First-principles data

| Crystal | Space group | Case | Functional | Result |
|---|---|---|---|---|
| Fe3Ni | Fm-3m | - | AM05 | N(E) within ~0.4 eV of E_F 1.095 states/eV per atom; electron spin polarization in an energy window around E_F -49.59 %; highest spin moment of any atom 2.647 μ_B |
| YScInN3 | - | slab cut parallel to the (110) plane, around 10 Å in thickness | HSE06 | calculated smallest direct gap 1.611 eV |
| alpha-SnO | P4/nmm, No. 129 | 2D slab, thickness 1 layer | PBE+D3 | E_form -1.1 eV atom⁻¹ |
| Zr2TiPtSi4 | Pm, No. 6 | neutral v_Si (next to 2 Pt, 2 Si, 2 Ti and 3 Zr), 32-atom supercell | r2SCAN | mean radial displacement of the defect's first coordination shell (positive outward) -0.056 Å; max. displacement of host atoms 0.174 Å |
| Hf2ZrTaO8 | Amm2, No. 38 | neutral Ta_i, 24-atom cell, chemical potentials of the pure elements | SevenNet-l3i5 (machine-learned potential) | formation energy E_f 5.4 eV |
| CaMgSi | P-6m2 | (11-20) surface, 9.1 Å film | vdW-DF-C09 | N(E) within ~0.2 eV of E_F 0.598 states/eV per atom |
| (10-10)-oriented 4H-SiC surface | - | 8.1 Å slab, dangling bonds saturated with H | WC | electron affinity (EA) 2.3 eV |
| Si3C2Ge | C2 | - | PET-OMat-S (machine-learned potential) | E_form 0.2 eV atom⁻¹ |
| CaBaZr2O6 | Amm2 | - | SevenNet-0 (machine-learned potential) | max. Γ phonon freq. (computed cell) 745.1 cm⁻¹ |
| WMoAl10 | P312 | Cd substituting for Al (site 2 of 5), 1 in 30 | SevenNet-0 (machine-learned potential) | energy of substitution 1.1 eV |
| TaCu | R-3m, No. 166 | neutral v_Ta, 32-atom supercell, Cu-rich conditions | SevenNet-l3i5 (machine-learned potential) | formation energy E_f 1.9 eV |
| In3AlN3Sb | Pmm2, No. 25 | - | PBEsol | N(E) within ~0.4 eV of E_F 0.148 states/eV per atom |